Calculations on La9InGe3S21 (R3) with r2SCAN shifted to the HSE06 gap yield a refractive index n (λ → ∞) of 2.52, an electronic dielectric constant of 6.33, a refractive index n (λ = 589 nm) of 2.67, a long-wavelength Δn of 0.007, a double refraction for 589 nm light of 0.009 and a νd of 13.

Calculations on Ba₄Pd₃In (Pmm2) with DFT (r2SCAN) yield an interband contribution to ε2 at 0.5 eV of 41, an interband contribution to ε2 at 0.75 eV of 26, an interband contribution to ε2 at 1 eV of 17, an interband contribution to ε2 at 1.25 eV of 16, an interband contribution to ε2 at 1.5 eV of 13 and an interband contribution to ε2 at 2 eV of 11.

Calculations on KNa₂FeH₆ (P-1) with DFT (r2SCAN) yield a volume of 11.9 A^3/atom.

Calculations on Sr₃Al₂Si₂ (Immm) with DFT (r2SCAN) yield a visible light transmittance of a 10 nm film of 29 %, a width of the photon-energy range with hyperbolic dispersion of 0.40 eV and an average interband contribution to Im(ε) in the 800–2500 nm range of 7.6.

With DFT (r2SCAN), we obtain for MgCd₂F₆ (P4₂/mnm) an effective mass of holes in the a–b plane of 2.8 m_e and a hole effective mass along c of 4.9 m_e.

With DFT (r2SCAN), we obtain for La₆TeO₁₂ (R-3) an EFG tensor eigenvalue Vzz for La of -19.3 ×10²¹ V/m², an EFG asymmetry parameter η at the La site of 0.53, a modulus of the lanthanum nuclear quadrupole coupling e²Qq/h of 96.3 MHz, a La NQR frequency ν_NQR (highest line) of 20.0 MHz, an EFG tensor eigenvalue Vzz for Te of 2.95 ×10²¹ V/m² and an EFG asymmetry parameter η at the Te site of 0.00.

With r2SCAN+U, we obtain for MnAl₂TeO₈ (Cmmm) a Curie–Weiss θ of -21 K.

With r2SCAN+rVV10, we obtain for Fr₃ICl₂ (P-3m1) a NN Fr–Cl separation of 3.55 angstrom and a NN Fr–I separation of 3.87 angstrom.

Calculations on Li2BaGeTe3S (Cm) with r2SCAN+rVV10 yield an enthalpy of formation of -1.11 eV per atom.

Calculations on La₂RhCu₃Sn₄ (P-4m2) with DFT (r2SCAN) yield a NN Cu–Sn separation of 2.56 angstrom, a NN Rh–Sn separation of 2.62 angstrom and a NN La–Rh separation of 3.40 angstrom.

With r2SCAN shifted to the HSE06 gap, we obtain for chalcopyrite CaGeN₂ a refractive index n (λ → ∞) of 2.22, an electronic dielectric constant of 4.91, a refractive index n (λ = 589 nm) of 2.28, a long-wavelength Δn of 0.082, a double refraction for 589 nm light of 0.080 and a νd of 26.

Calculations on La₂CoPtC (P4/mmm) with DFT (r2SCAN) yield an interband contribution to ε2 at 0.5 eV of 25, an interband contribution to ε2 at 0.75 eV of 23, an interband contribution to ε2 at 1 eV of 25, an interband contribution to ε2 at 1.25 eV of 18, an interband contribution to ε2 at 1.5 eV of 18 and an interband contribution to ε2 at 2 eV of 19.

With DFT (r2SCAN), we obtain for Sr3Rh7Zn2 (R-3m) a Fermi-level DOS projected onto Sr 4d orbitals (per eV per Sr atom) of 0.16, a Fermi-level DOS projected onto Rh 4d orbitals (per eV per Rh atom) of 1.10 and a Fermi-level DOS projected onto Zn 3d orbitals (per eV per Zn atom) of 0.023.

Calculations on Ag₃Au₃In₂ (Pmmm) with DFT (r2SCAN) yield a ρλ along the worst axis of 10.9 ×10⁻¹⁶ Ω m².

Calculations on CeCr₆S₈ (R-3) with DFT (r2SCAN) yield a 5d orbital population per Ce atom (occupied states) of 1.5, a 4f orbital population per Ce atom (occupied states) of 1.3, a centroid of the occupied Ce 4f PDOS (EF = 0) of -0.80 eV, a 3d orbital population per Cr atom (occupied states) of 4.9, a centroid of the occupied Cr 3d PDOS (EF = 0) of -2.60 eV and a 3p orbital population per S atom (occupied states) of 4.7.

With DFT (r2SCAN), we obtain for BaPdAu₁₁ (C2/m) a modulus of the palladium nuclear quadrupole coupling e²Qq/h of 91.9 MHz and a Pd NQR frequency ν_NQR (highest line) of 26.2 MHz.